| Compound | Symmetry | Case | Theory | Remark | Result |
|---|---|---|---|---|---|
| Bi6/Ti(0001) | - | energetically best mounded or standing shape | DFT (PBEsol) | the program warned about an electronic state; the slab's magnetism may be an artefact | d$_{min}$(Bi-Bi) in the cluster 2.94 Å; min. distance to a surface titanium atom 2.66 Å; cluster-projected net spin moment, Hirshfeld scheme 0.0 μB; E$_{adh}$, frozen free-cluster reference (positive = bound) 9.35 eV |
| Ba dissolved interstitially in amorphous silicon nitride SiN:H with 20% H | - | E$_F$ = E$_g$/2 above the VBM | PBEsol on r2SCAN geometries | not checked against measurements; the glass is a bond-switching model; no lower charge was tried | thermodynamically stable charge state 0.00 e |
| gas-phase electron-impact dissociative ionization e + SnBrI → SnI⁺ + Br + 2e | - | - | ωB97M-V//ωB97X-D3(BJ) | not checked against measurements | thermodynamic threshold (T = 0 K) 10.21 eV |
| 2H-tungsten(IV) sulfide | - | Ga$_{W}$, dopant-favourable growth limit, (Δμ_Ga, Δμ_W) = (-2.04, -2.74) eV with respect to the elements | r2SCAN+rVV10 with HSE06 band edges | a lower state may be missing; not checked against measurements | formation energy E$_f$ of the defect with charge 0 for a Fermi level at the top of the valence band 3.92 eV; formation energy E$_f$ of the defect with charge -1 for a Fermi level at the top of the valence band 4.43 eV; E$_{form}$ (E$_F$ at midgap) 3.64 eV |
| niobium monophosphide | I4$_1$md | self-supporting film (orientation (112), thickness 1.09 nm), [11-1] transport at 300 K, 10 atomic planes, top and bottom surfaces differ, upper one terminated by Nb | RPBE on rescaled r2SCAN geometries | not checked against measurements; functionals differ widely on its moments | G$_{ball}$/W (ΔE$_F$ = -0.2 eV) 3.18 G₀/nm; G$_{ball}$/W (ΔE$_F$ = -0.1 eV) 2.91 G₀/nm; G$_{ball}$/W (ΔE$_F$ = +0.1 eV) 2.82 G₀/nm; G$_{ball}$/W (ΔE$_F$ = +0.2 eV) 3.70 G₀/nm |
| 3C-carborundum | - | Fe$_{Si}$, uncharged | HSE06 (partly with r2SCAN force constants) + T-matrix | not checked against measurements; from a small supercell, whose images affect the defect strongly | phonon-scattering resonance frequency f$_{res}$ 6.9 THz |
| gaseous TaF5(thf) | - | name: pentafluoro(tetrahydrofuran)tantalum | ωB97M-V//ωB97X-D3(BJ) | - | proportion of O 2p character in the vertically ionised molecular orbital 58 %; proportion of H 1s character in the vertically ionised molecular orbital 22 %; proportion of C 2p character in the vertically ionised molecular orbital 15 %; r.m.s. radius of the orbital that loses an electron on vertical ionisation 1.6 Å |
| aqueous-phase reaction of Si(OCH$_2$CH$_3$)$_3$-OCH$_2$CH$_3$ with water that breaks the Si–O bond | - | extra explicit H2O: 3, medium: pure water, mechanism: associative | ωB97M-V/C-PCM//B3LYP-D4 | this method missed its lab check; in ωB97M-V/SMD it lies below a neighboring minimum, so is no barrier from that side | Gibbs free energy of TS2 (2 H transfers) relative to the separated reactants at 25 °C 106.6 kJ/mol; free-energy change from the separated reactants to the third transition state at 25 °C (breaking of the Si-O bond and transfer of 2 H) 108.8 kJ/mol |
| a-InGaZnO$_4$ (low density, 5.24 g/cc) | - | O atom (of a hydroxyl; neighbours Zn at 1.91 Å (which has 4 O), Zn at 2.03 Å (4 O); H at 1.005 Å; 1.0 Å from the defect) at interstitial H (charge -1; as a hydroxyl; nearest metals Zn at 2.4 Å, Zn at 2.4 Å, Ga at 2.6 Å, In at 2.9 Å and In at 3.5 Å) | r2SCAN ΔSCF | a learned potential made the glass; it may ionize in a larger cell; metals trap two of the electrons, and in HSE06 such forms are almost never as stable as charge +1; without the cell's charged background, about 0.2 eV higher per unit of positive charge | O 1s BE shift vs. mean O BE of the defect-free film 0.28 eV |
| gas-phase reaction Ni(EtCp)2 → NiH(EtCp) + cyclo[C(CHCH3)CHCHCHCH] | - | - | r2SCAN+rVV10//PBE0-D3(BJ) | not checked against measurements | molar reaction enthalpy at 298 K 268.4 kJ/mol |
| gas-phase reaction HN(CH3)2 + Si(OCH3)(OSiH3)3 → CH3OH + Si(OSiH3)3(N(CH3)2) | - | second reactant: a molecular model of a methoxy group; surface modeled: silica | transition-state theory with Eckart tunneling on PW6B95-D3(BJ)//ωB97X-D3(BJ) | not checked against measurements | common logarithm of the high-pressure limiting rate coefficient in cm³ molecule⁻¹ s⁻¹ at 100 °C -30.1; common logarithm of the high-pressure limiting rate coefficient in cm³ molecule⁻¹ s⁻¹ at 200 °C -27.4; common logarithm of the high-pressure limiting rate coefficient in cm³ molecule⁻¹ s⁻¹ at 300 °C -25.5; common logarithm of the high-pressure limiting rate coefficient in cm³ molecule⁻¹ s⁻¹ at 400 °C -24.2 |
| Al(CH$_3$CH(CH$_2$)CH$_3$)2Cl* → Al(CH$_3$CH(CH$_2$)CH$_3$)2* + Cl* on the Al-terminated Al$_3$Ta(110) surface | - | - | rev-vdW-DF2 | this method missed its lab check; a pose with a barely broken bond is lower | transition-state energy relative to the adsorbed reactant 0.39 eV |